DFT results

crystal & space group & method & result \\
\hline
Li$_{4}$SrN$_{2}$ & R-3m & HSE06 & calculated smallest valence-to-conduction band separation at the same k-point 2.81 eV \\
BaZn(CO3)2 & I-42d & r2SCAN & volume per atom 14.9 Å3/atom \\